{"formula": "Y3Al3In2N8", "sg": "P2/m", "case": "on the lattice of Y3Sc3In2N8", "xc": "DFT (PBEsol)", "hole mass (harmonic mean over directions) [m_e]": 0.636}
{"formula": "monoclinic Zr₂CrWN₄", "sg": "C2/m, #12", "case": "lattice parameters set to Zr₂TiWN₄ values", "xc": "DFT (r2SCAN)", "density of states within about 0.2 eV of the Fermi level [states/eV per atom]": 0.301, "spin polarisation near the Fermi level [%]": -2.47, "largest spin moment on one atom [μB]": 2.719}
{"formula": "rhombohedral Mn₇Co", "sg": "R3̄m, #166", "xc": "DFT (PBEsol)", "density of states within about 0.2 eV of the Fermi level [states/eV per atom]": 1.453, "spin polarisation near the Fermi level [%]": 68.79, "largest spin moment on one atom [μB]": 2.196}
{"formula": "NiNb2S4Se2", "sg": "C2/m", "case": "+3.6% shear strain between [001] and [010]", "xc": "r2SCAN+D3(BJ)", "density of states within about 0.2 eV of the Fermi level [states/eV per atom]": 0.175, "energy relative to the unstrained cell [meV/atom]": 1.817, "shear stress [GPa]": 0.812}